[r2SCAN] InGaZnO₄ in the amorphous phase, In atom (bonded to 6 O; 2.79 Å from the defect) at interstitial H (charge -1; as a hydroxyl; nearest metals Ga at 2.5 Å, Ga at 2.7 Å, In at 2.8 Å, Ga at 3.2 Å and Zn at 3.2 Å) (remark: such values missed their lab check, which had only other elements; a learned potential made the glass; it may ionize in a larger cell; metals trap two of the electrons, and in HSE06 such forms are almost never as stable as charge +1; includes a lasting rearrangement of the glass): QCC C_Q for In-115 = -189 MHz, η_Q = 0.87